cubic SrPdCd4 in F-43m, cubic by MS0 -> cell volume per atom 22.1 Å3/atom